Simulation summary

Task: estimate the r2SCAN meta-GGA result for HfNa₂As₂ (P-3m1, No. 164).
Answer: formation energy per atom -0.7 eV/atom

Q: What does MACE-MPA-0 (machine-learned potential) give for FeCo2AlC (P4/mmm) (-2% biaxial strain in the (100) plane) (remark: without LO-TO splitting)?
A: The ω_max(Γ) is 679 cm⁻¹.